Simulation summary

| Compound | System | Theory | Remark | Co 2p3/2 core-level shift with respect to the substrate line [eV] |
|---|---|---|---|---|
| CoSi₂(111) (bare, Si-Co-Si termination) | surface Co atom (bonded to 7 Si, and to Si of the adsorbate; 0.6 Å below the adsorbate-free surface's top heavy atom) beside intact adsorbed SiH2, adsorbed at a surface density of 0.91 × 10¹⁴ per cm² | RPBE ΔSCF on r2SCAN+rVV10 geometries | its lab check passed, but had no case like this | -0.11 |
| clean Co(0001) surface | surface Co atom (bonded to 9 Co, and to Ga of the adsorbate; level with the adsorbate-free surface's top heavy atom; one of 3 alike) beside reacted GaMe3 (split into CH3Ga (on Co) and 2 × CH3 (on Co)), adsorbed at a surface density of 1.19 × 10¹⁴ per cm² | RPBE ΔSCF on r2SCAN+rVV10 geometries | its lab check passed, but had no case like this; other products may be lower; about the mean of a spin-split line | -0.14 |